Calculated properties

Task: estimate the RPA+rSE@PBEsol//r²SCAN+rVV10 result for CF2 on the (101) face of low-cristobalite SiO2 bearing 4.9 single silanol groups per nm² (adsorbed without dissociation, 0.61/nm²) (remark: not checked against measurements; at best metastable, as a reacted form is lower in r2SCAN+rVV10).
Answer: electronic adsorption energy ΔE_ads, exothermic negative -0.33 eV